Simulation summary

crystal  system  method  remark  result
amorphous 51.7SiO2–14.9Y2O3–23MgO–10.3TiO2 (mol%)  -  r²SCAN  a learned potential made the glass  formation energy -3.177 eV/atom
amorphous 67SiO2–13.6P2O5–19.3SrO (mol%)  -  r2SCAN with HSE06's shift  a learned potential made the glass  theoretical Tauc gap 7.096 eV; refractive index at 633 nm 1.519
a-Zr18.18Al18.18O63.64  H_i center, mean over sites, Fermi level at the valence band's top, against H2 molecules  HSE  this method failed its lab check; a learned potential made the glass  formation energy (charge +1) -3.15 eV; formation energy (charge -1) 4.29 eV
a-Ge45Sb16Te39  -  r2SCAN+rVV10  a learned potential made the glass  density 5.586 g/cm³; Young's modulus 32.137 GPa; mean coordination 3.110; mean bond length 2.682 Å; formation energy 0.084 eV/atom
a-SiO1.53N0.313  -  r2SCAN+rVV10  a learned potential made the glass; the cells have voids  harmonic heat capacity (100 K) 0.236 J/(g K); harmonic heat capacity (150 K) 0.387 J/(g K); harmonic heat capacity (200 K) 0.517 J/(g K); harmonic heat capacity (250 K) 0.629 J/(g K); harmonic heat capacity (300 K) 0.723 J/(g K); harmonic heat capacity (400 K) 0.868 J/(g K)
amorphous Fe73Nb14Ta13  -  r²SCAN  a learned potential made the glass; some cells are partly ordered  harmonic heat capacity (100 K) 0.189 J/(g K); harmonic heat capacity (150 K) 0.247 J/(g K); harmonic heat capacity (200 K) 0.275 J/(g K); harmonic heat capacity (250 K) 0.291 J/(g K); harmonic heat capacity (300 K) 0.299 J/(g K); harmonic heat capacity (400 K) 0.309 J/(g K)
a-Y40O60  C_i center, mean over sites  HSE  this method failed its lab check; a learned potential made the glass  effective correlation energy U (charge -3) -0.50 eV
amorphous Ti39Zr32W29 alloy  -  r²SCAN  a learned potential made the glass; some cells are partly ordered  harmonic heat capacity (100 K) 0.166 J/(g K); harmonic heat capacity (150 K) 0.203 J/(g K); harmonic heat capacity (200 K) 0.220 J/(g K); harmonic heat capacity (250 K) 0.229 J/(g K); harmonic heat capacity (300 K) 0.234 J/(g K); harmonic heat capacity (400 K) 0.239 J/(g K)
amorphous 49.5Nb2O5–33.9Ta2O5–16.5HfO2 (mol%)  -  r2SCAN+rVV10  a learned potential made the glass  harmonic heat capacity (500 K) 0.440 J/(g K); harmonic heat capacity (600 K) 0.456 J/(g K)
a-Ge28S43Te22Se7  -  r2SCAN+rVV10  a learned potential made the glass; this method failed its lab check; its conductivities tend to be low  Allen-Feldman thermal conductivity (600 K) 0.154 W/(m K)
amorphous 29.9La2O3–36.4TiO2–33.8GeO2 (mol%)  -  r2SCAN with HSE06's shift  a learned potential made the glass  theoretical Tauc gap 4.872 eV; refractive index at 633 nm 2.029
amorphous Hf60Y34Nb6 oxide  -  r2SCAN+rVV10  a learned potential made the glass  Cahill-Pohl minimum thermal conductivity at 300 K 0.91 W/(m K); Cahill-Pohl minimum thermal conductivity at high temperature 1.0 W/(m K); longitudinal speed of sound 4.89 km/s; transverse speed of sound 2.54 km/s